DFT results

With TASK, we obtain for orthorhombic Zn4Te2SSe (space group Amm2, orthorhombic) (at 6 gigapascals) a directional harmonic mean hole mass ⟨1/mh*⟩⁻¹ of 0.301 m_e.
Calculations on trigonal Al3GaIn2N6 (space group P3m1, trigonal) (at 10 gigapascals) with PBEsol+D3(BJ) yield a directional harmonic mean hole mass ⟨1/mh*⟩⁻¹ of 0.549 m_e.
With DFT-r2SCAN, we obtain for Ca2TiSiO6 (space group Fm-3m) (+4.5% biaxial strain in the (001) plane, other dimensions held) (remark: doubtful) a directional harmonic mean hole mass ⟨1/mh*⟩⁻¹ of 1.144 m_e.
With DFT-PBE, we obtain for monoclinic GeSi2 (space group Cm, monoclinic) (uniaxial strain ∥ [010]: +0.8%) a directional harmonic mean hole mass ⟨1/mh*⟩⁻¹ of 0.248 m_e, an E_strained − E_unstrained of 0.559 meV atom⁻¹ and a uniaxial stress (tension positive) of 0.990 GPa.
Calculations on tetragonal AgNaTe (space group P4/nmm, tetragonal) with DFT (LDA) yield a directional harmonic mean hole mass ⟨1/mh*⟩⁻¹ of 0.145 m_e, an isotropic shear modulus μ (Hill approximation) of 13.93 GPa, a VRH-averaged elastic modulus E of 37.27 GPa, a single-crystal elastic constant C11 of 73.57 GPa and a single-crystal elastic constant C12 of 15.03 GPa.
Calculations on cubic perovskite TiBaO3 (uniaxial strain ∥ [111]: +2%) with DFT-r2SCAN yield a directional harmonic mean hole mass ⟨1/mh*⟩⁻¹ of 1.166 m_e, an E_strained − E_unstrained of 4.806 meV atom⁻¹ and a uniaxial stress (tension positive) of 6.219 GPa.
With DFT-PBE, we obtain for rhombohedral Zn2CdMgO4 (space group R3m, rhombohedral) ((0001) biaxial strain, ε = -1.5%) a directional harmonic mean hole mass ⟨1/mh*⟩⁻¹ of 0.579 m_e, an E_strained − E_unstrained of 3.759 meV atom⁻¹ and an average in-plane normal stress (+ tensile, − compressive) of -2.975 GPa.
Calculations on monoclinic HfO2 (space group P21/c) (+1.2% biaxial strain in the (001) plane) with DFT-PBEsol (remark: doubtful) yield a directional harmonic mean hole mass ⟨1/mh*⟩⁻¹ of 2.507 m_e and an E_strained − E_unstrained of 4.184 meV atom⁻¹.
With DFT-PBEsol, we obtain for tetragonal LiKCs2Cl4 (space group P4mm, tetragonal) a directional harmonic mean hole mass ⟨1/mh*⟩⁻¹ of 1.864 m_e.
Calculations on rhombohedral AlInP2 (space group R3m, rhombohedral) ((0001) biaxial strain, ε = +1%) with DFT-PBE yield a directional harmonic mean hole mass ⟨1/mh*⟩⁻¹ of 0.292 m_e, an E_strained − E_unstrained of 2.180 meV atom⁻¹ and an average in-plane normal stress (+ tensile, − compressive) of 1.462 GPa.
Calculations on rhombohedral GaInY2O6 (space group R3, rhombohedral) (at 4 gigapascals) with WC (remark: doubtful) yield a directional harmonic mean hole mass ⟨1/mh*⟩⁻¹ of 2.610 m_e.
Calculations on CsRbI8 (space group Pc) with revPBE+D3(BJ) (remark: doubtful) yield a directional harmonic mean hole mass ⟨1/mh*⟩⁻¹ of 2.391 m_e.
Calculations on hexagonal AlN (space group P-6m2, hexagonal) with DFT-r2SCAN (remark: doubtful) yield a directional harmonic mean hole mass ⟨1/mh*⟩⁻¹ of 0.389 m_e.
Calculations on tetragonal VAlO4 (space group I-4m2, tetragonal) ((100) biaxial strain, ε = +0.5%) with DFT-PBEsol (remark: doubtful) yield a directional harmonic mean hole mass ⟨1/mh*⟩⁻¹ of 1.932 m_e.
With DFT-PBEsol, we obtain for monoclinic ZrSi2O6 (space group C2, monoclinic) (constrained to the GeSi2O6 lattice) (remark: doubtful) a directional harmonic mean hole mass ⟨1/mh*⟩⁻¹ of 2.056 m_e.
With PBE+D3(BJ), we obtain for orthorhombic SiO2 (space group Pna21, orthorhombic) ((001) biaxial strain, ε = +3%) (remark: doubtful) a directional harmonic mean hole mass ⟨1/mh*⟩⁻¹ of 1.786 m_e.